* Na3MoN3 (space group Cc, no. 9): r²SCAN electronic permittivity by r2SCAN 4.59
* BaIn2Ge2 (space group P-3m1, no. 164): linear response in r2SCAN electron-phonon coupling λ 0.11
* Ba4N2Cl5 (space group Immm, no. 71), (011) face: r2SCAN+rVV10 (remark: may be polar) surface energy 0.41 J/m2
* V5InC2 (space group Immm, no. 71): r²SCAN density 6.80 g/cm³, energy above competing phases 113 meV/atom, cohesive energy 5.46 eV/atom, states at Fermi level 0.51 per eV per atom
* MgCd3Se4 (space group P-43m): an optimally tuned hybrid (PBE-based, with a spin-orbit correction) calculated excess of the least direct gap over the band gap, by the optimally tuned hybrid 0.00 eV
* Zn2AlO2N (space group Pca21, no. 29): r²SCAN density 5.01 g/cm³, energy above competing phases 37 meV/atom, cohesive energy 4.50 eV/atom
* Ag2CdSiTe2Se2 (space group C2): r²SCAN lattice thermal conductivity along a at 300 K by the Boltzmann equation in r2SCAN 0.56 W/(m K), lattice thermal conductivity along b at 300 K by the Boltzmann equation in r2SCAN 0.66 W/(m K), lattice thermal conductivity along c at 300 K by the Boltzmann equation in r2SCAN 0.66 W/(m K), free path beyond which half of the heat is carried at 300 K by the Boltzmann equation in r2SCAN 31.3 nm, mean lattice thermal conductivity with one isotope of each element at 300 K by the Boltzmann equation in r2SCAN 0.62 W/(m K), share of the heat-carrying phonons' scattering that is by four-phonon collisions at 300 K by the Boltzmann equation in r2SCAN 27.6 %
* wurtzite-kesterite Ag2ZnSiS4: HSE electronic permittivity 5.37, lowest optical vibration at Γ 37 cm⁻¹, highest vibration at Γ, with the longitudinal shift 543 cm⁻¹